Calculated properties

At the BEEF-vdW level, tetragonal Mg3Sc4Ru (P4/mmm) shows an energy of formation of -0.21 eV per atom.